DFT results

Q: What does r2SCAN meta-GGA give for a gold-on-carbon substitution (Au(C)) in 4H-SiC (space group P6_3mc) (polytype: 4H, site: C (hexagonal), charge: +1 e)?
A: The nearest-neighbor Au–Si distance is 2.24 Å, the spring constant for stretching between gold and the closest silicon atom is 16.6 eV/Å², the Au–Si distance (2nd to 4th nearest Si atoms) is 2.27 Å and the Au–Si stretching force constant for the 2nd to 4th nearest Si atoms is 12.6 eV/Å².